First-principles data

ωB97M-V//ωB97X-D3(BJ) gives gaseous NiOCl (name: chlorooxonickel) an energy of the relaxed anion relative to the anion at the neutral geometry of -0.02 eV.
one-shot HSE06 on r2SCAN+rVV10 orbitals and geometries predicts that a polar o-phase (Pca21) Hf0.5Zr0.5O2 (101) film with 8 layers of metal ions and vacuum on both sides (polar axis: c, ordering: alternate Hf and Zr planes, adsorbates per 37 Å²: 1 OH⁻ on positive face, 1 H⁺ on negative face) (remark: not checked against measurements; sensitive to the arrangement of H) has an ionisation energy change ΔIE from the bare film (bulk band-edge reference, two-face average) of -0.45 eV.
DD-PBE0 on HSE06 geometries gives interstitial O next to interstitial O in monoclinic HfO2 (space group P21/c) (charge +1, spin 1/2, about C1 symmetry, nucleus: O with 3 Hf at 2.05 to 2.11 Å and 1 O at 2.25 Å, 2.25 Å from the atom with the most spin) a ¹⁷O isotropic hyperfine coupling constant of -24.3 MHz, a ¹⁷O dipolar hyperfine coupling T (A∥ = a_iso + 2T) of -19.5 MHz, a ¹⁷O quadrupole coupling constant of 1.18 MHz and a net unpaired spin inside the atomic Voronoi polyhedron of 0.112 electrons.
a collision-limit estimate on PBE0-D3(BJ) predicts that the gas-phase reaction MoO2Cl2(SMe2) → MoO2Cl2 + Me2S (remark: not checked against measurements) has a log10 of an upper bound on the high-pressure rate constant in s⁻¹ at 200 °C of 11.8 and a log10 of an upper bound on the high-pressure rate constant in s⁻¹ at 300 °C of 12.9.
ωB97M-V without VV10//ωB97X-D3(BJ) gives gaseous CHFClBr (name: bromochlorofluoromethane) an electric dipole moment of 1.20 D and an isotropic static electronic polarizability of 7.65 Å^3.
RPBE//rev-vdW-DF2 predicts that the reaction cyclo[C(CH3)(NCH3)N(CH3)SiH]* → cyclo[C(CH3)(NCH3)N(CH3)Si]* + H* on Ir(111) (remark: not checked against measurements; a bond is so stretched that an adsorbate may be little more than its pieces) has a surface reaction energy ΔE, each adsorbate in its own cell of -0.72 eV.
r2SCAN+rVV10 gives a free-standing (100) film of 8 cation layers cut from rock salt (Fm-3m) ZnO (bare) (remark: not checked against measurements; the k-mesh can miss a band edge) an EA (bulk band edge, mean of both faces) of 3.75 eV.
PBEsol on HSE06 geometries gives an O vacancy (charge 0; 1.0 Å into the amorphous Al2O3 from the interface; nearest its centre are Al at 1.5 Å, Al at 1.7 Å and Hf at 2.0 Å) in a stack of a-HfO2/a-Al2O3 stack (remark: atoms' shifts narrowly missed their lab check; one small model of the interface) a defect-induced O 1s XPS binding energy shift in the initial-state approximation for an atom located 3.4 Å from the center of the defect, ranked 3rd of the 3 types there in descending order of value of -0.21 eV, an initial-state O 1s BE shift due to the defect for the atom with the 2nd highest of 3 distinct values 3.4 Å from its center of -0.14 eV, an initial-state O 1s BE shift due to the defect for the atom with the highest of 3 distinct values 3.4 Å from its center of -0.02 eV and a mean defect-induced chemical shift of the aluminum 2p binding energy (initial state, 2 atoms at 3.4 Å from the defect centre) of -0.11 eV.
r2SCAN+rVV10 predicts that wurtzite Al0.67Sc0.33N in which Mg replaces 8.33% of the cations and O replaces 8.33% of the anions (fully relaxed, single Al28Sc16Mg4N44O4 SQS) has a static dielectric constant in the c-plane, strain-clamped of 9.28 and a static dielectric tensor component ε_33 at fixed strain of 14.20.
LDA gives polar orthorhombic (Pca21) HfO2 with Ba on 3.12% of the cation sites and compensating vacancies on 1.56% of the O sites ((111) film at -2% biaxial strain, one quasi-random Hf31BaO63 cell, lowest unconstrained path found for polarization reversal in 32 formula units) (remark: not checked against measurements) a polarization reversal barrier of 29.3 meV per formula unit.
B2GP-PLYP-D3(BJ)//ωB97X-D3(BJ) gives the vapor-phase elimination of atomic Cl from GaClBr to give GaBr (remark: not checked against measurements) a bond dissociation energy (BDE) at 0 K of 2.06 eV.
rev-vdW-DF2 on r2SCAN+rVV10 geometries predicts that one Mo atom on free-standing pristine monolayer 1H-MoS2, at 2% biaxial tension (remark: the same calculation in r2SCAN+rVV10 missed its lab check) has a −ΔE_ads at the most stable site, relative to the free atom of 3.16 eV and an E_TS − E_free atom for penetration through the sheet of -0.93 eV.
HSE06 gives interstitial O in amorphous In-Ga-Zn oxide (In:Ga:Zn = 3:2:1) (at a site where it rests at charge 0 as a peroxide ion, with O bonded to In at 2.13 Å, In at 2.27 Å, and O bonded to In at 2.23 Å, In at 2.25 Å, In at 2.34 Å) (remark: a learned potential made the glass; not checked against measurements, and a related check on crystals missed; a single hole may be bound too weakly; one site in one model) a (0/1-) level's depth below the conduction band minimum of 0.66 eV, a (1-/2-) level's depth below the conduction band minimum of 1.33 eV, a (0/1-) level relative to the valence band maximum of 1.80 eV and a (1-/2-) level relative to the valence band maximum of 1.13 eV.
HSE06 on r2SCAN geometries gives a Zn atom (bonded to 4 O; 3.49 Å from the defect) at an O vacancy (charge +2; the missing O was bonded to 3 In; nearest metals In at 2.1 Å, In at 2.2 Å, In at 2.3 Å, In at 3.2 Å and In at 3.3 Å) in a-In–Ga–Zn–O with cation ratio In:Ga:Zn = 3:1:1 (remark: such values missed their lab check; a learned potential made the glass) a zinc-67 quadrupolar coupling C_Q of 25.2 MHz.
r²SCAN gives a Zn atom (bonded to 5 O; 2.87 Å from the defect) at an O vacancy holding one H (charge +1; as H on metal; the missing O was bonded to 4 In; nearest metals In at 1.9 Å, In at 2.2 Å, In at 2.5 Å, Zn at 2.9 Å and In at 2.9 Å) in a-InZnO (In:Zn = 1:2) (remark: not checked against measurements; a learned potential made the glass; without the cell's charged background, about 0.2 eV higher per unit of positive charge; with the core hole its sign may differ) an initial-state ΔBE(Zn 1s) vs. the Zn mean in the defect-free film of -0.07 eV and an initial-state Zn 1s core-level binding energy shift relative to the same atom in the defect-free structure of 0.06 eV.
rev-vdW-DF2 gives the reaction C2H5* + O* → CH3CH* + OH* on Ru(0001) (remark: this method missed its lab check) an activation energy E_a (reference: reactants adsorbed separately) of 1.36 eV.
ωB97M-V//r2SCAN+rVV10 predicts that an inhibitor layer of pyridine (bound by pyridine → pyridine*) on amorphous SiO2 with 4.1 OH/nm² (surface cell area 1.45 nm²) (remark: r2SCAN+rVV10 missed its lab check on layers' densities and losses; one more molecule would fit; one patch of a glass that a learned potential made; the slab has a lower form; this layer may not form) has a saturation coverage, until sites run out or further molecules gain over 0.5 eV less than the first of 2.8 molecules per nm².
r2SCAN+rVV10 gives MoOCl4 adsorbed on a full inhibitor layer of butanethiol (bound by BuSH → C4H9S* + ½ H2; 5.9 per nm²) on bare Mo(110) (1.54 nm² cell) (remark: it binds more strongly between the inhibitors; the adsorbed precursor is ionized, so this holds only at about one per cell) a d_min(Mo_molecule–H_inhibitor) of 2.73 Å, a Δz of the precursor's Mo from the undisturbed layer's top heavy atom, positive above it of 2.9 Å and a net Bader charge on the adsorbed molecule of -0.80 e.
HSE06 predicts that the Sn adatom defect in free-standing monolayer MoTe2 (2H phase) (remark: not checked against measurements) has a ΔH_f for q = 0 with α-Sn as the reservoir of 2.31 eV.
r²SCAN predicts that Ga_Si at the C-core 90° Shockley partial in the basal plane of SiC (space group #186) (4H polytype, Burgers vector 1/3⟨1-100⟩, line along ⟨11-20⟩, glide plane (0001), core structure: glide set, with the double-period reconstruction, one defect per 12.3 Å of line) (remark: this method missed its lab check in Si) has a segregation energy to the dislocation for charge state -1, sign chosen so that positive means attraction of 0.50 eV and a segregation energy to the dislocation for charge state 0, sign chosen so that positive means attraction of 0.72 eV.
rev-vdW-DF2 gives splitting of Ni(CH2CHCH2)2* into Ni(CH2CHCH2)* + CH2CHCH2* on the mixed aluminum/nickel-terminated NiAl(110) surface (remark: this method missed its lab check) a forward barrier E_a,fwd, referenced to the adsorbed reactant of 0.13 eV and a transition-state energy referenced to the vapour-phase reactant of -0.84 eV.
r2SCAN+rVV10//rev-vdW-DF2 gives the reaction RhF6* + Zn* → RhF5* + ZnF* on Rh(111) (remark: this method puts whole depositions too far uphill; the energy of spin polarization is rev-vdW-DF2's; the slab's lower magnetic state isn't used) a surface reaction energy ΔE, each adsorbate in its own cell of -2.17 eV.
rev-vdW-DF2//r2SCAN+rVV10 gives SiCl4/SrO-terminated tetragonal SrTiO3(001) (clean) (coverage 0.83 × 10¹⁴ cm⁻², molecular state) (remark: not checked against measurements; the real surface's reconstruction is left out; a bond of the surface opens) an E_slab+ads − E_slab − E_ads,free of -3.06 eV.
r2SCAN+rVV10 gives polar orthorhombic HfO2 with Ti substituting for 6.25% of the cations (ε_biax = +2%, (111) film, one Hf30Ti2O64 SQS, monodomain, axes: 1 long, 3 along P (P = 0 in fluorite)) a clamped-ion piezoelectric coefficient e33 of 0.61 C/m2, an ion-relaxation contribution to e33 of -2.51 C/m2 and a clamped-ion component C33 of the elastic tensor of 442 GPa.